Computed values

Q: What does transition-state theory on ωB97M-V//r²SCAN+rVV10 give for the reaction C3H9OSi* + H2 → C3H10OSi + H* at a full inhibitor layer of (diethylamino)trimethylsilane (bound by SiMe3(NEt2) + H* → SiC3H9* + C4H11N; 2.7 per nm²) on amorphous Al<sub>2</sub>O<sub>3</sub> with 7.2×10¹⁴ OH/cm² (1.11 nm² cell, gas at 10 Pa) (remark: r2SCAN+rVV10 missed its lab check on layers' densities and losses; one patch of a glass that a learned potential made; the slab has a lower form)?
A: The log10 of the net rate per site in s⁻¹, ignoring competing reactions (150 °C) is -20.0, the log10 of the net rate per site in s⁻¹, ignoring competing reactions (250 °C) is -14.8, the log10 of the net rate per site in s⁻¹, ignoring competing reactions (350 °C) is -11.7 and the log10 of the net rate per site in s⁻¹, ignoring competing reactions (450 °C) is -9.7.

Q: What does transition-state theory on r²SCAN+rVV10 give for the reaction [C2H5O]* + HfCl4 → Cl* + [C2H5O]HfCl3 at a full inhibitor layer of ethanol (bound by EtOH + OH* → C2H5O* + H2O; 4.1 per nm²) on amorphous TiO<sub>2</sub> with 4.1×10¹⁴ OH/cm² (1.46 nm² cell, gas at 10 Pa) (remark: not checked against measurements; a higher saddle may lie on the way; no saddle was found; one patch of a glass that a learned potential made; the products lie above the transition state; with estimated vibrations)?
A: The log10 of the reaction probability per collision (250 °C) is 0.0.

Task: estimate the PBE0-D3(BJ) result for the gas-phase reaction InMe2 → InMe + Me.
Answer: In-C distance to the leaving ligand in the reactant 2.197 Å, total Wiberg-Mayer bond order to the leaving ligand 0.87, relaxed force constant of the bond that breaks 154 N/m, Bader charge on the leaving ligand in the reactant -0.39 e and electronic dissociation energy to unrelaxed fragments 156 kJ/mol

Task: estimate the r²SCAN with semicore states result for an O atom (bonded to 3 Ga at 1.86 to 1.94 Å) in non-crystalline In-Ga oxide of metal composition In:Ga = 1:1 (defect-free, quenched sample 1) (remark: such values missed their lab check; a learned potential made the glass).
Answer: quadrupole coupling C_Q of ¹⁷O 6.50 MHz

Task: estimate the RPBE result for F at the coincidence interface of Rh(111) with N-terminated TiN(111) (one solute atom per 1.00 nm², matched at 16:13 surface cells, rotated by 13.9°, TiN strained by -0.4% and -0.4%) (remark: the same calculation in r2SCAN missed its lab check; an idealized interface, with no sites tried inside the TiN; a lower, rearranged form isn't counted).
Answer: Rice-Wang change in the work of separation per solute atom (negative if embrittling) (solute on the TiN fracture surface) -3.40 eV

Task: estimate the PBE0-D3(BJ)//ωB97X-D3(BJ) result for gaseous WHF (name: fluorohydridotungsten) (remark: not checked against measurements; a ground state's spin is unsure).
Answer: adiabatic electron affinity 1.00 eV and anion vertical detachment energy 1.15 eV

Q: What does ωB97M-V//ωB97X-D3(BJ) give for the gas-phase dissociation Ir(Me-amd)(CO)2⁺ → Ir(CO)2 + Me-amd⁺ (rearranged) (Me-amd: N,N'-dimethylacetamidinato) (remark: not checked against measurements)?
A: The dissociation energy at 0 K is 5.10 eV.

Q: What does HSE06 (partly with r²SCAN force constants) + T-matrix and Boltzmann transport give for the P interstitial (P<sub>i</sub>) in 4H-SiC (No. 186) (4H polytype, charge +3, no free-carrier scattering, 1e20 defects/cm³, averaged over directions) (remark: the same calculation in r2SCAN missed its lab check on dopants that give free carriers; the defect's scattering is probably a little low; from a small supercell, whose images affect the defect strongly)?
A: The lattice thermal conductivity at 300 K (free paths limited by boundaries to 20 nm) is 23.5 W/(m K), the lattice thermal conductivity at 300 K (free paths limited by boundaries to 100 nm) is 51.4 W/(m K) and the lattice thermal conductivity at 300 K (free paths limited by boundaries to 1000 nm) is 118 W/(m K).